monoclinic gallium(III) oxide, Ni_Ga, Ga site, CN = 6 (O), d_avg = 2.00 Å, M = 0 μB (q = +1), 1 μB (q = 0)
functional: DD-r²SCAN
charge-state transition level (+1/0) referenced to the VBM: 1.31 eV
charge-state transition level (+1/0) under the CBM: 4.23 eV

4H-silicon carbide, (O_C + V_C) complex, most stable configuration of each charge state
functional: DD-r²SCAN
remark: not checked against measurements
charge-state transition level (+2/+1) referenced to the VBM: 1.40 eV
dε(+2/+1)/dP, referenced to the VBM: -4 meV/GPa
pressure coefficient of the (+2/+1) transition level relative to the conduction band, as depth below the CBM: 7 meV/GPa

an extra Al atom in amorphous Al2O3, mean over cells' lowest sites
functional: DD-PBE0 on r²SCAN geometries
remark: not checked against measurements; a learned potential made the glass; a charge between them is left out, as it didn't stay on the guest
charge-state transition level (+3/+1) referenced to the VBM: 5.15 eV

ZB gallium(III) arsenide, F_As, most stable configuration of each charge state
functional: DFT-r2SCAN
charge-state transition level (+2/0) referenced to the VBM: 0.28 eV
dε(+2/0)/dP, referenced to the VBM: -67 meV/GPa
pressure coefficient of the (+2/0) transition level relative to the conduction band, as depth below the CBM: 178 meV/GPa

c-boron phosphide, Ru_B
functional: G0W0@r²SCAN + r²SCAN relaxation energies
remark: less sure for a partly filled d or f shell; not converged with the cell's size; not checked against measurements
charge-state transition level (+1/0) referenced to the VBM: 1.26 eV
charge-state transition level (0/-1) referenced to the VBM: 1.90 eV

alpha-aluminum oxide in R-3c, Co_i, μ_tot(q = +3) = 2 μB, μ_tot(q = +2) = 3 μB, q = +3 in a metastable atomic configuration
functional: DFT-HSE06
remark: a lower electronic state was found
charge-state transition level (+3/+2) referenced to the VBM: 1.00 eV
charge-state transition level (+3/+2) under the CBM: 7.11 eV

cubic carbon (C) in Fd-3m, Ag_C
functional: DFT-HSE06
remark: less sure for a partly filled d or f shell; the host's gap may be too narrow
charge-state transition level (-1/-2) referenced to the VBM: 4.41 eV
charge-state transition level (-1/-2) under the CBM: 0.89 eV

wurtzite indium(III) nitride, Sb_In
functional: DD-RSH-CAM + a hydrogenic model with r²SCAN's band mass
remark: an unsure finite-size correction; this method missed its lab check
charge-state transition level (+2/+1) referenced to the VBM: 0.66 eV
charge-state transition level (+2/+1) under the CBM: 0.02 eV
charge-state transition level (+1/0) referenced to the VBM: 0.68 eV
charge-state transition level (+1/0) under the CBM: 0.00 eV

cassiterite (stannic oxide), Zn_Sn
functional: DFT-HSE06
remark: the host's gap may be too narrow
charge-state transition level (+1/-1) referenced to the VBM: 1.07 eV
charge-state transition level (+1/-1) under the CBM: 1.79 eV
charge-state transition level (-1/-2) referenced to the VBM: 1.10 eV
charge-state transition level (-1/-2) under the CBM: 1.76 eV

Bi adatom on a freestanding 1T-phase SnSe2 monolayer
functional: dielectric-dependent range-separated hybrid r²SCAN
remark: the defect holds the carrier little better than the perfect sheet does; a charge is only barely stable; such values missed their lab check
charge-state transition level (+2/+1) referenced to the VBM: 0.31 eV
charge-state transition level (+2/+1) under the CBM: 2.05 eV
defect level ε(+2/+1) with respect to the vacuum level: -6.73 eV

Sn replacing one Ge atom in isolated 1L puckered GeS
functional: dielectric-dependent range-separated hybrid r²SCAN
remark: the defect holds the carrier little better than the perfect sheet does; such values missed their lab check
charge-state transition level (0/-1) referenced to the VBM: 3.28 eV
charge-state transition level (0/-1) under the CBM: 0.18 eV
defect level ε(0/-1) with respect to the vacuum level: -2.87 eV
charge-state transition level (-1/-2) referenced to the VBM: 3.45 eV
charge-state transition level (-1/-2) under the CBM: 0.01 eV
defect level ε(-1/-2) with respect to the vacuum level: -2.69 eV

rutile magnesium fluoride, O_i
functional: G0W0@r²SCAN + r²SCAN relaxation energies
remark: a lower state may be missing; the guest may have taken a host atom's site; the host's gap may be too narrow; not converged with the cell's size; not checked against measurements
charge-state transition level (-1/-2) referenced to the VBM: 8.03 eV